{"compound": "amorphous Hf74Si19Al7 oxide", "method": "r2SCAN+rVV10", "remark": "a learned potential made the glass", "specific heat capacity in the harmonic approximation at 100 K [J g⁻¹ K⁻¹]": 0.128, "specific heat capacity in the harmonic approximation at 150 K [J g⁻¹ K⁻¹]": 0.191, "specific heat capacity in the harmonic approximation at 200 K [J g⁻¹ K⁻¹]": 0.242, "specific heat capacity in the harmonic approximation at 250 K [J g⁻¹ K⁻¹]": 0.281, "specific heat capacity in the harmonic approximation at 300 K [J g⁻¹ K⁻¹]": 0.311, "specific heat capacity in the harmonic approximation at 400 K [J g⁻¹ K⁻¹]": 0.352}
{"compound": "amorphous 88HfO2–12MgO (mol%)", "method": "r2SCAN+rVV10", "remark": "a learned potential made the glass", "specific heat capacity in the harmonic approximation at 100 K [J g⁻¹ K⁻¹]": 0.119, "specific heat capacity in the harmonic approximation at 150 K [J g⁻¹ K⁻¹]": 0.178, "specific heat capacity in the harmonic approximation at 200 K [J g⁻¹ K⁻¹]": 0.225, "specific heat capacity in the harmonic approximation at 250 K [J g⁻¹ K⁻¹]": 0.260, "specific heat capacity in the harmonic approximation at 300 K [J g⁻¹ K⁻¹]": 0.286, "specific heat capacity in the harmonic approximation at 400 K [J g⁻¹ K⁻¹]": 0.319}
{"compound": "a-Sb7Te79S14", "method": "r2SCAN+rVV10", "remark": "a learned potential made the glass", "specific heat capacity in the harmonic approximation at 100 K [J g⁻¹ K⁻¹]": 0.178, "specific heat capacity in the harmonic approximation at 150 K [J g⁻¹ K⁻¹]": 0.197, "specific heat capacity in the harmonic approximation at 200 K [J g⁻¹ K⁻¹]": 0.206, "specific heat capacity in the harmonic approximation at 250 K [J g⁻¹ K⁻¹]": 0.210, "specific heat capacity in the harmonic approximation at 300 K [J g⁻¹ K⁻¹]": 0.213, "specific heat capacity in the harmonic approximation at 400 K [J g⁻¹ K⁻¹]": 0.215}
{"compound": "amorphous Fe63B24Nb13", "method": "r²SCAN", "remark": "a learned potential made the glass", "specific heat capacity in the harmonic approximation at 100 K [J g⁻¹ K⁻¹]": 0.217, "specific heat capacity in the harmonic approximation at 150 K [J g⁻¹ K⁻¹]": 0.307, "specific heat capacity in the harmonic approximation at 200 K [J g⁻¹ K⁻¹]": 0.363, "specific heat capacity in the harmonic approximation at 250 K [J g⁻¹ K⁻¹]": 0.399, "specific heat capacity in the harmonic approximation at 300 K [J g⁻¹ K⁻¹]": 0.423, "specific heat capacity in the harmonic approximation at 400 K [J g⁻¹ K⁻¹]": 0.451}
{"compound": "amorphous 51ZnO–30GeO2–19WO3 (mol%)", "method": "r2SCAN+rVV10", "remark": "a learned potential made the glass", "specific heat capacity in the harmonic approximation at 100 K [J g⁻¹ K⁻¹]": 0.201, "specific heat capacity in the harmonic approximation at 150 K [J g⁻¹ K⁻¹]": 0.283, "specific heat capacity in the harmonic approximation at 200 K [J g⁻¹ K⁻¹]": 0.344, "specific heat capacity in the harmonic approximation at 250 K [J g⁻¹ K⁻¹]": 0.391, "specific heat capacity in the harmonic approximation at 300 K [J g⁻¹ K⁻¹]": 0.426, "specific heat capacity in the harmonic approximation at 400 K [J g⁻¹ K⁻¹]": 0.474}
{"compound": "amorphous 40.7Ga2O3-22In2O3-37.4SnO2 (mol%)", "method": "r2SCAN+rVV10", "remark": "a learned potential made the glass", "specific heat capacity in the harmonic approximation at 100 K [J g⁻¹ K⁻¹]": 0.175, "specific heat capacity in the harmonic approximation at 150 K [J g⁻¹ K⁻¹]": 0.261, "specific heat capacity in the harmonic approximation at 200 K [J g⁻¹ K⁻¹]": 0.328, "specific heat capacity in the harmonic approximation at 250 K [J g⁻¹ K⁻¹]": 0.378, "specific heat capacity in the harmonic approximation at 300 K [J g⁻¹ K⁻¹]": 0.415, "specific heat capacity in the harmonic approximation at 400 K [J g⁻¹ K⁻¹]": 0.463}
{"compound": "amorphous 65.6SiO2–19.4TiO2–7.5P2O5–7.5ZrO2 (mol%)", "method": "r2SCAN+rVV10", "remark": "a learned potential made the glass", "specific heat capacity in the harmonic approximation at 500 K [J g⁻¹ K⁻¹]": 0.879, "specific heat capacity in the harmonic approximation at 600 K [J g⁻¹ K⁻¹]": 0.933}
{"compound": "a-B58H33Si9 (ρ = 1.526 g/cm³)", "method": "r2SCAN+rVV10", "remark": "a learned potential made the glass", "specific heat capacity in the harmonic approximation at 100 K [J g⁻¹ K⁻¹]": 0.251, "specific heat capacity in the harmonic approximation at 150 K [J g⁻¹ K⁻¹]": 0.466, "specific heat capacity in the harmonic approximation at 200 K [J g⁻¹ K⁻¹]": 0.715, "specific heat capacity in the harmonic approximation at 250 K [J g⁻¹ K⁻¹]": 0.967, "specific heat capacity in the harmonic approximation at 300 K [J g⁻¹ K⁻¹]": 1.20, "specific heat capacity in the harmonic approximation at 400 K [J g⁻¹ K⁻¹]": 1.56}
{"compound": "a-C67Si22H11 (ρ = 2.117 g/cm³)", "method": "r2SCAN+rVV10", "remark": "a learned potential made the glass", "specific heat capacity in the harmonic approximation at 100 K [J g⁻¹ K⁻¹]": 0.209, "specific heat capacity in the harmonic approximation at 150 K [J g⁻¹ K⁻¹]": 0.379, "specific heat capacity in the harmonic approximation at 200 K [J g⁻¹ K⁻¹]": 0.540, "specific heat capacity in the harmonic approximation at 250 K [J g⁻¹ K⁻¹]": 0.686, "specific heat capacity in the harmonic approximation at 300 K [J g⁻¹ K⁻¹]": 0.815, "specific heat capacity in the harmonic approximation at 400 K [J g⁻¹ K⁻¹]": 1.02}
{"compound": "Fe60Co20B14Si6 amorphous alloy", "method": "r²SCAN", "remark": "a learned potential made the glass", "specific heat capacity in the harmonic approximation at 100 K [J g⁻¹ K⁻¹]": 0.236, "specific heat capacity in the harmonic approximation at 150 K [J g⁻¹ K⁻¹]": 0.334, "specific heat capacity in the harmonic approximation at 200 K [J g⁻¹ K⁻¹]": 0.391, "specific heat capacity in the harmonic approximation at 250 K [J g⁻¹ K⁻¹]": 0.426, "specific heat capacity in the harmonic approximation at 300 K [J g⁻¹ K⁻¹]": 0.449, "specific heat capacity in the harmonic approximation at 400 K [J g⁻¹ K⁻¹]": 0.475}
{"compound": "a-Ge34Sb19Te47", "method": "r2SCAN+rVV10", "remark": "a learned potential made the glass", "specific heat capacity in the harmonic approximation at 100 K [J g⁻¹ K⁻¹]": 0.184, "specific heat capacity in the harmonic approximation at 150 K [J g⁻¹ K⁻¹]": 0.207, "specific heat capacity in the harmonic approximation at 200 K [J g⁻¹ K⁻¹]": 0.217, "specific heat capacity in the harmonic approximation at 250 K [J g⁻¹ K⁻¹]": 0.222, "specific heat capacity in the harmonic approximation at 300 K [J g⁻¹ K⁻¹]": 0.225, "specific heat capacity in the harmonic approximation at 400 K [J g⁻¹ K⁻¹]": 0.227}
{"compound": "Co61B20Ti19 amorphous alloy", "method": "r²SCAN", "remark": "a learned potential made the glass", "specific heat capacity in the harmonic approximation at 500 K [J g⁻¹ K⁻¹]": 0.499, "specific heat capacity in the harmonic approximation at 600 K [J g⁻¹ K⁻¹]": 0.508}